Simulation summary

SevenNet-l3i5 (machine-learned potential) gives PtB (P-3m1) an enthalpy of formation of -0.15 eV atom⁻¹.
r2SCAN+D3(BJ)-ATM predicts that TaWMo<sub>2</sub> (Cmmm) has an enthalpy of formation of -0.07 eV atom⁻¹.
PET-OMAD-S (machine-learned potential) gives Ge<sub>5</sub>SSe<sub>3</sub>Te (R3m) an enthalpy of formation of -0.21 eV atom⁻¹.
PBEsol gives CaBi<sub>2</sub>TiO<sub>6</sub> (R3) an enthalpy of formation of -2.20 eV atom⁻¹.
r2SCAN gives Mg<sub>6</sub>ZrS<sub>8</sub> (Fm-3m) an enthalpy of formation of -1.69 eV atom⁻¹.
PBEsol predicts that silver aluminum telluride (Pmn2<sub>1</sub>) has an enthalpy of formation of -0.22 eV atom⁻¹.
LDA gives LuAuTe2 (R-3m, no. 166) (remark: doubtful: it includes the strain energy of another functional's geometry) an enthalpy of formation of -0.60 eV atom⁻¹.
SevenNet-0 (machine-learned potential) gives MgHfN2 (P3m1) an enthalpy of formation of -1.40 eV atom⁻¹.
TM predicts that Zr<sub>3</sub>TiPd<sub>2</sub> (Amm2) has an enthalpy of formation of -0.42 eV atom⁻¹.
MACE-MPA-0 (machine-learned potential) gives 1:2 ordered perovskite barium calcium tantalate an enthalpy of formation of -3.20 eV atom⁻¹.
HSE06 predicts that Sc2HfSnC (P4/mmm) has an enthalpy of formation of -0.77 eV atom⁻¹.
TPSS predicts that Cs<sub>2</sub>K<sub>2</sub>ZnSb<sub>2</sub> (R-3m) (remark: doubtful: it includes the strain energy of another functional's geometry) has an enthalpy of formation of -0.44 eV atom⁻¹.
r2SCAN+D3(BJ) gives Ag<sub>2</sub>LiAsSe<sub>4</sub> (I-4) an enthalpy of formation of -0.33 eV atom⁻¹.
r2SCAN predicts that Cu<sub>2</sub>PtNi (Pmmm) has an enthalpy of formation of -0.03 eV atom⁻¹.
GAM gives Li<sub>2</sub>SnPbBr<sub>6</sub> (Pm) (remark: doubtful: it includes the strain energy of another functional's geometry) an enthalpy of formation of -1.18 eV atom⁻¹.
MACE-MPA-0 (machine-learned potential) predicts that BaSrC<sub>2</sub>O<sub>6</sub> (Pm) has an enthalpy of formation of -2.44 eV atom⁻¹.